| crystal | symmetry | case | method | remark | result |
|---|---|---|---|---|---|
| B20 CoGe | P213 | - | GGA-PBEsol | - | volume 12.0 Å³ per atom |
| ZrSbH3 | Cmcm | - | PET-OMat-S (machine-learned potential) | - | lowest optical phonon at the zone centre (negative if imaginary) -39.58 cm⁻¹ |
| Sn₂HfRuO₆ (tin hafnium ruthenium oxide) | C2/m | - | GGA-PBE | - | mean distance from the Sn site to its 12 nearest neighbours 2.878 Å |
| AlAs₂Ga₂Sb | Cm | +2% biaxial strain parallel to (001) | SCAN | - | mean electron effective mass 0.04 electron masses |
| AlB₂Mn₂ MAB phase | - | - | LDA | doubtful: it includes the strain energy of another functional's geometry | formation energy -0.54 eV per atom |
| Ag3Cu3Sn2 | Amm2 | - | SevenNet-0 (machine-learned potential) | - | formation energy 0.03 eV per atom |
| Al₂GaIn₃Se₄Te₂ | - | nanosheet, ε = +3% along the shortest lattice translation, zero transverse strain | PBE0@PBE | - | ionization potential 6.42 eV |
| Sc₂Se₂Te | I-4m2 | - | RPBE | doubtful: the cell is unstable against strain in DFT | shear modulus (Hill average) 15.42 GPa; Young's modulus (Hill average) 41.74 GPa; elastic constant C11 66.81 GPa; elastic constant C12 30.80 GPa; elastic constant C13 36.33 GPa; elastic constant C33 94.44 GPa |